Calculations on Ag2CdGeS3Se (space group Cm) with PET-OMat-S+D3(BJ) (machine-learned potential) yield a minimum optical phonon frequency ω_min at the Γ point (imaginary modes negative) of 28.21 cm-1.